the reaction Al(CH3CH(CH2)CH3)2(Me-amd)* → Al(CH3CH(CH2)CH3)2* + Me-amd* on Al-terminated RuAl(100), Me-amd: N,N'-dimethylacetamidinate | RPBE//rev-vdW-DF2 (remark: no saddle was found on the path; the top lies below the separated reactants or products) | barrier along the proposed path, relative to the gas-phase reactant 0.25 eV
*MoOCl4 → *MoCl4 + *O on Mo(110) predosed with hydrogen to 10.7 atoms nm⁻², cell cross-section 1.12 nm^2 | rev-vdW-DF2 (remark: this method missed its lab check on clean surfaces' barriers; the layer rearranges into a higher form than its reference, and a lower one may exist; no saddle, as the path falls straight to the products) | barrier along the proposed path, relative to the gas-phase reactant -4.26 eV
H atom transfer from adsorbed SiHBr3 to the Si-terminated C54-TiSi2(111) surface, leaving SiBr3* | RPBE//rev-vdW-DF2 (remark: no saddle, as the path falls straight to the products) | barrier along the proposed path, relative to the gas-phase reactant 0.44 eV
*BH3 → *BH2 + *H on Ir(111) predosed with fluorine to 7.8 atoms nm⁻², cell cross-section 1.03 nm^2 | RPBE//rev-vdW-DF2 (remark: any barrier to entering the layer is left out; no saddle was found on the path) | barrier along the proposed path, relative to the gas-phase reactant -1.91 eV
the reaction SiH2F2* → SiHF2* + H* on Ru(0001) | RPBE//rev-vdW-DF2 (remark: it probably has a faster way to split; no saddle was found on the path; a reactant or product has no intact minimum) | barrier along the proposed path, relative to the gas-phase reactant 0.16 eV
reaction Al(CH3CH(CH2)CH3)2(CH2CHCH2)* → Al(CH3CH(CH2)CH3)2* + CH2CHCH2* on Al/Rh-terminated RhAl(110) | optB88-vdW//rev-vdW-DF2 (remark: the same calculation in rev-vdW-DF2 missed its lab check; the barrier may be far too high, as the path may not begin at the reactant's lowest pose; the path may not begin at the reactant's pose; no saddle was found on the path) | barrier along the proposed path, relative to the gas-phase reactant -2.25 eV
dissociation of adsorbed I2 to 2 adsorbed I atoms on the Si termination of PtSi(011) (cell with b < a < c) | rev-vdW-DF2 (remark: this method missed its lab check; no saddle, as the path falls straight to the products; a reactant or product has no intact minimum) | barrier along the proposed path, relative to the gas-phase reactant -2.48 eV
dissociation of adsorbed Cl2 into 2 Cl adatoms on the Si-terminated CoSi2(111) surface | optB88-vdW//rev-vdW-DF2 (remark: the same calculation in rev-vdW-DF2 missed its lab check; no saddle, as the path falls straight to the products; a reactant or product has no intact minimum) | barrier along the proposed path, relative to the gas-phase reactant -0.46 eV